crystal; space group; theory; density of states within about 0.4 eV of the Fermi level [states/eV per atom]
NbPtSi; Pnma; r2SCAN+rVV10+SOC; 0.526
VAu2; C2/m; DFT (r2SCAN); 0.775